Formula  Symmetry  System  Functional  Result
hexagonal Rb₆AuCuO₂  No. 187  +2.4% biaxial strain parallel to (0001)  GGA-PBEsol  lattice constant a 7.667 Å; lattice constant c 6.854 Å; density 3.833 g/cm³; mean distance to the nearest neighbour 2.894 Å; shortest distance from Cu to its first shell of neighbours 3.838 Å; longest distance from Cu to its first shell of neighbours 4.745 Å
trigonal ScAgCoF₆  No. 150  -  PBE+U  lattice constant a 9.390 Å; lattice constant c 4.995 Å
ZrSeTe  -  sheet  r²SCAN  lattice constant a 3.828 Å; mean distance to the nearest neighbour 2.784 Å; height between the outermost atoms 3.504 Å
rhombohedral CoNi₂Cu₂  No. 166  -1% biaxial strain parallel to (0001)  GGA-PBEsol  lattice constant a 2.447 Å; lattice constant c 30.62 Å; density 9.521 g/cm³; mean distance to the nearest neighbour 2.440 Å; shortest distance from Cu to its first shell of neighbours 2.447 Å; longest distance from Cu to its first shell of neighbours 2.533 Å
monoclinic VBrCl  No. 8  pressurized to 2 GPa  PBE+D3(BJ)  lattice constant a 5.931 Å; lattice constant b 3.634 Å; lattice constant c 5.792 Å; density 4.426 g/cm³; mean distance to the nearest neighbour 2.488 Å; shortest distance from Cl to its first shell of neighbours 2.453 Å
trigonal VNbN₂  No. 156  pressurized to 3 GPa  GGA-PBE  lattice constant a 3.088 Å; lattice constant c 5.720 Å; density 6.042 g/cm³; mean distance to the nearest neighbour 1.900 Å; shortest distance from Nb to its first shell of neighbours 2.012 Å; longest distance from Nb to its first shell of neighbours 2.114 Å
orthorhombic ordered CsCl₀.₂₅Br₀.₇₅  No. 65  -  GGA-PBE  lattice constant a 8.687 Å; lattice constant b 17.37 Å; lattice constant c 4.341 Å; density 4.091 g/cm³; mean distance to the nearest neighbour 3.732 Å; shortest distance from Cl to its first shell of neighbours 3.713 Å
Se3As2S11  P-1  +0.8% uniaxial strain along [001]  PBE+D3(BJ)  lattice constant a 7.756 Å; lattice constant b 9.542 Å; lattice constant c 11.16 Å; density 3.402 g/cm³; mean distance to the nearest neighbour 2.195 Å; shortest distance from As to its first shell of neighbours 2.139 Å